Ag1 Hf2 [Cmmm] was studied in r2SCAN meta-GGA, where its elastic Debye temperature equals 189.8 K.
Within DFT-LDA, InAlZnO4 [R3m] is found to have a calculated band gap of 1.85 eV.
Within optB88-vdW, Ba2NiAs2 [I4/mmm] is found to have a net magnetic moment of 0.24 μB per atom.
TaNbB4 [Cmmm] was studied in N12, where its density of states within about 0.4 eV of the Fermi level equals 0.327 states/eV per atom.
Within SevenNet-l3i5 (machine-learned potential), Ba1 Co1 Zn3 [Pm-3m] is found to have a lowest optical phonon at the zone centre (negative if imaginary) of -50.68 cm⁻¹.
B6 In1 N4 P3 [Imm2] was studied in MS-PBEl (remark: doubtful: it includes the strain energy of another functional's geometry), where its formation energy equals -0.16 eV per atom.
Within DFT (PBEsol), Pt12AlSi3 [P4/mmm] is found to have a volume of 14.5 Å³ per atom.
Lu1 O8 Sc1 Ta2 [P2] (-0.75% (100) biaxial strain) was studied in LAK (remark: doubtful), where its hole mass (harmonic mean over directions) equals 2.353 m_e.